crystal  symmetry  system  theory  remark  result
a-In-Zn-O (cation ratio In:Zn = 2:1)  -  O atom (bonded to 3 In and 1 Zn at 2.01 to 2.19 Å), sample 4, generated by quenching, no defect introduced  r2SCAN with semicore states  such values missed their lab check; a learned potential made the glass  ¹⁷O quadrupole coupling C_Q (eQV_zz/h) 1.27 MHz
OH/NH-terminated β-Si3N4(0001) (6.0 OH nm⁻², 6.0 NH nm⁻²)  -  band of the N-H stretch of weakly hydrogen-bonded NH bonded to two Si (one mode per cell) at the reacting site after the step O-H* + HfCl4 → O-HfCl3* + HCl, slab model with a cell area of 1.5 nm²  HSE06-D3(BJ)  the product may have lower forms  average length of the stretching bonds 1.013 Å
HfO2 in the orthorhombic Pbcn structure with 12.5% Cr on the cation sublattice and 3.12% charge-compensating vacancies on the O sublattice  -  stress-free, Hf28Cr4O62 SQS supercell, one configuration  r2SCAN+rVV10  -  average effective coordination number of Cr 5.2; mean interatomic distance from Cr to its bonded neighbors 1.962 Å; average effective coordination number of Hf 5.7; mean interatomic distance from Hf to its bonded neighbors 2.076 Å; average effective coordination number of O 2.9; mean interatomic distance from O to its bonded neighbors 2.061 Å
4H-SiC  -  silicon-site phosphorus neighboring silicon-site vanadium, 4H polytype, charge 0, spin 1, on the quasi-cubic site of Si and the quasi-cubic site of Si, about C1 symmetry, nucleus: Si with 4 C at 1.83 to 1.93 Å, 3.08 Å from the atom with the most spin  r2SCAN on HSE06 geometries  -  ∫(ρ↑ − ρ↓) dV over the atom's Voronoi cell 0.011 electrons
Al(CH3)Cl2 adsorbed on the Al/Cu-terminated (001) surface of η2-CuAl, indexed with b < c < a  -  -  r2SCAN+rVV10//rev-vdW-DF2  the same calculation in rev-vdW-DF2 missed its lab check  chemisorption or physisorption energy (negative if bound) -2.23 eV; formation energy relative to Al(s), CH4(g), HCl(g) and H2(g) -3.78 eV
zinc-blende GaP  -  phosphorus-site nitrogen neighboring the gallium vacancy (NP–VGa), charge -2, spin 1/2, about C1 symmetry, nucleus: P with 3 Ga at 2.33 to 2.37 Å, 3.44 Å from the atom with the most spin  DFT-HSE06  the isotropic part lacks core polarization  A_iso(³¹P) 451 MHz; axial hyperfine parameter b of phosphorus-31 (with A∥ = a + 2b) 89.1 MHz
amorphous In-Ga-Zn oxide (In:Ga:Zn = 2:1:3)  -  Zn atom (bonded to 4 O; 3.74 Å from the defect) at interstitial H (charge +1; as a hydroxyl; nearest metals Zn at 2.4 Å, Zn at 2.5 Å, Zn at 2.6 Å, Ga at 2.9 Å and Zn at 3.2 Å)  DFT-r2SCAN  not checked against measurements; a learned potential made the glass; includes a lasting rearrangement of the glass; without the cell's charged background, about 0.2 eV higher per unit of positive charge; with the core hole its sign may differ  Zn 1s binding energy shift in the initial-state approximation, relative to the Zn mean in the pristine film -0.15 eV; defect-induced initial-state shift in the Zn 1s binding energy of the same atom -0.32 eV
cyclo-C(CH2CH3)(O)CHCCCH adsorbed on Ir(100)  -  -  rev-vdW-DF2  -  shortest O–Ir bond length between adsorbate and surface 2.18 Å; shortest C–Ir bond length between adsorbate and surface 2.06 Å; maximum C-C bond length within the adsorbate 1.55 Å; intra-adsorbate C–O bond length 1.52 Å
free-standing ZrO2 slab (parent phase: monoclinic P21/c, orientation: (-111), cation layers: 6)  -  Zr-site Sm doping at mid-thickness, 2 Sm and 1 vacant O site per 44 Å² of film, uncapped  one-shot HSE06 on r2SCAN+rVV10 orbitals and geometries  not checked against measurements  Sm incorporation energy from bixbyite Sm2O3 with monoclinic ZrO2 formed 0.719 eV per Sm
hexagonal wurtzite AlN(0001) slab between the O-terminated (101) surfaces of two RuO2 electrodes shorted together  -  8 cation planes thick, rutile RuO2 strained to fit the film, single domain, polarized from bottom to top, with one N moved from the film's outermost layer into the electrode at the top interface, one per 50 Å², neutral cell  PBEsol on r2SCAN+rVV10 geometries  not checked against measurements; an electrode reconstructed  energy to remove that N from the film and insert it into the electrode 5.98 eV
gaseous Ag(OH)  -  name: hydroxosilver  G0W0@ωB97X-D3(BJ)//ωB97X-D3(BJ)  not checked against measurements  binding energy of occupied level 1, counted from the highest, with levels of like energy grouped 9.2 eV; binding energy of occupied level 2, counted from the highest, with levels of like energy grouped 11.9 eV; binding energy of occupied level 3, counted from the highest, with levels of like energy grouped 12.9 eV; binding energy of occupied level 4, counted from the highest, with levels of like energy grouped 14.6 eV; binding energy of occupied level 5, counted from the highest, with levels of like energy grouped 27.7 eV
non-crystalline In–Ga–Zn oxide with [In]:[Ga]:[Zn] = 1:4:1  -  Ga atom (bonded to 5 O; 4.00 Å from the defect) at an O vacancy (charge 0; the missing O was bonded to 1 In and 2 Ga; nearest metals Ga at 1.8 Å, In at 1.8 Å, Ga at 2.6 Å, Ga at 3.3 Å and Ga at 3.3 Å)  LAK on r2SCAN geometries  such values missed their lab check; a learned potential made the glass  ⁷¹Ga QCC (C_Q) 12.6 MHz
O diffusing along the (11-23)[1-100] STGB of hcp Ru  -  -  DFT-PBEsol  the same calculation in r2SCAN missed its lab check  ΔE_sub of O relative to the most stable O state there 0.36 eV; E(O_i) − E(most stable O state there) 0.00 eV
interstitial O near the interface of HfO2/SiO2 on Si(110)  -  1.1 Å inside amorphous SiO2 from interface 1 between SiO2 and the upper (110) surface of Si, coordinated by 2 Si (q = 0) or 2 Si (q = -2)  HISS  one site in one model; shallow levels aren't counted; the defect moves or rebonds away from this site  defect charge stable across the Si bandgap 0.00 e
free-standing ZrO2 slab (parent phase: monoclinic P21/c, orientation: (-111), cation layers: 6)  -  Al-doped on Zr sites in a 2×1 cell, 2 Al and 1 O vacancy per 89 Å² cell, bare, dopants in the middle layers  LDA on r2SCAN+rVV10 geometries  not checked against measurements  solution energy E_sol with respect to α-alumina and monoclinic ZrO2 1.773 eV per Al; magnitude of the change in the vacuum-level step ΔE_vac due to doping 0.06 eV
single Ir interstitial in amorphous SiO2 containing one OH group for every six Si atoms  -  charge: 0, configurational average over supercells  DD-PBE0 on r2SCAN geometries  not checked against measurements; the glass is a bond-switching model; a lower path may be missing  ΔE‡ for 10 Å migration from the lowest-energy site 2.55 eV
TS2 for Zr–O cleavage in Zr(OH)3-OZr(OH)3 (ZrO2 cluster model) by F⁻ in water  -  2 further explicit waters, etchant at 1 mol/L, a path on which the metal first binds the new group; at this point: H transfer  B3LYP-D4/C-PCM  -  r(Zr–O_leaving) 2.035 Å; magnitude of the imaginary frequency ν‡ 1245 cm⁻¹
ordered Hf0.5Zr0.5O2  Pc  hafnium-site aluminum neighboring hafnium-site tungsten (AlHf–WHf), polar orthorhombic phase, Hf and Zr in alternate (001) planes, charge -2, spin 3/2, about C1 symmetry, nucleus: O with 1 Al at 1.87 Å and 2 Zr at 2.01 to 2.15 Å, 3.06 Å from the atom with the most spin  r2SCAN on HSE06 geometries  in a test radical the isotropic part was over 25% off the all-electron value  ¹⁷O isotropic hyperfine coupling constant -5.50 MHz; axial component of the ¹⁷O hyperfine tensor, (A∥ − A_iso)/2 -1.40 MHz
a-In-Ga-O (cation ratio In:Ga = 1:2)  -  O atom (bonded to 2 In and 1 Ga at 1.82 to 2.12 Å), sample 4, generated by quenching, no defect introduced  r2SCAN with semicore states  such values missed their lab check; a learned potential made the glass  ¹⁷O quadrupole coupling C_Q (eQV_zz/h) 5.00 MHz
reaction in which HO2⁻ in water oxidizes the silicon–silicon bond of the Si model cluster Si(SiH3)F2-SiH3  -  4 additional explicit water molecules, 1 M etchant, stepwise oxidation  LC-ωPBE-D3(BJ)/SMD//B3LYP-D4  this method missed its lab check; the change with temperature is unreliable; a deeper minimum may come first, from which it would be higher  log10 of the per-bond transition state theory rate in s⁻¹ at 80 °C in 1 M etchant 5.5
monoclinic ZrO2  -  oxygen-site nitrogen neighboring zirconium-site niobium (NO–NbZr), charge +1, spin 1/2, on the O site with 3 Zr at a mean 2.09 Å, about C1 symmetry, nucleus: Nb with 6 O at 1.91 to 2.23 Å and 1 N at 2.02 Å, part of the defect, 2.02 Å from the atom with the most spin  DFT-HSE06  not checked against measurements; this charge is never the stable one; the sign means little, as η is near 1  nuclear quadrupole coupling constant for niobium-93 55.2 MHz; EFG asymmetry parameter η 0.95
non-crystalline In–Ga–Zn oxide with [In]:[Ga]:[Zn] = 4:1:1  -  O atom (bonded to 1 In and 3 Zn; 3.80 Å from the defect) at interstitial H (charge -1; as a hydroxyl; nearest metals Zn at 2.5 Å, In at 2.5 Å, In at 2.7 Å, In at 2.8 Å and In at 3.0 Å)  LAK on r2SCAN geometries  such values missed their lab check; a learned potential made the glass; metals trap two of the electrons, and in HSE06 such forms are almost never as stable as charge +1; includes a lasting rearrangement of the glass  ¹⁷O quadrupole coupling C_Q (eQV_zz/h) -2.15 MHz
hydroxylated monoclinic HfO2(-111) surface (2.3 terminal OH/nm², 2.3 bridging OH/nm²)  -  surface Hf atom (bonded to 6 O, and to Cl of the adsorbate; 1.5 Å below the adsorbate-free surface's top heavy atom; one of 2 alike) beside reacted SiMeCl3 (split into CH3Cl2Si (on Hf and O) and Cl (on Hf)), surface concentration Γ = 0.76 nm⁻²  HSE06 ΔSCF on r2SCAN+rVV10 geometries  its lab check passed, but had no case like this; its calibration, in a metal, may not carry over; other products may be lower; less sure for a transition metal in a compound  Hf 4f7/2 core ionization energy (relative to the vacuum level of the surface with no adsorbate, calibrated using one experimental peak) 21.40 eV
gaseous Mg(vinyl)2  -  name: divinylmagnesium  binary-encounter-Bethe (BEB) theory on G0W0 levels//ωB97X-D3(BJ)  not checked against measurements  total electron-impact ionization cross section Q_ion(70 eV) 14.0 Å²; total electron-impact ionization cross section Q_ion(100 eV) 13.2 Å²; total electron-impact ionization cross section Q_ion(200 eV) 10.1 Å²; total electron-impact ionization cross section Q_ion(500 eV) 5.74 Å²; total electron-impact ionization cross section Q_ion(1000 eV) 3.43 Å²